Computed values

At the r2SCAN+rVV10 level, (NH4)2B4O7·H2O in No. 9 shows a magnetic moment of 0.00 μB/atom.